| Compound | Space group | System | Theory | Remark | Result |
|---|---|---|---|---|---|
| CdCN2 | R-3m | +1% biaxial strain in the (0001) plane, other dimensions held | DFT-LDA | - | mean electronic dielectric constant ε_∞ 4.580; zero-frequency electronic refractive index (directional average) 2.140; Δn (n_e − n_o) 0.725 |
| Li2MgC2O6 | R-3m, No. 166 | - | r2SCAN meta-GGA | - | mean atomic volume 10 Å³/atom |
| Gd5In | P4/mmm, No. 123 | - | DFT (PBEsol) | - | volumetric mass density 8.512 g/cc; average nearest-neighbor distance 3.378 angstrom; unit-cell parameter a 3.538 angstrom; lattice parameter c 14.05 angstrom; mean Gd-site bond distance (CN = 12) 3.488 angstrom |
| Sc2Zn2Sn | Cmmm, No. 65 | - | HSE03 | - | density of states N(E) averaged over approximately E_F ± 0.2 eV 0.702 states/eV per atom |
| Mg3NbSbO8 | R3m, No. 160 | - | r²SCAN+D3(BJ) | - | electron band mass 0.41 m_0 |
| Cs2AuF | Cmcm, No. 63 | - | PET-MAD-S 1.6 (machine-learned potential) | - | mean atomic volume 34 Å³/atom |
| CsNaCdS2 | I-4m2, No. 119 | - | r2SCAN meta-GGA | - | mean atomic volume 28 Å³/atom |
| cubic perovskite BaMoO3 | - | +0.5% uniaxial strain along [001] | DFT (PBEsol) | without LO-TO splitting | top zone-centre optical mode 560 cm^-1 |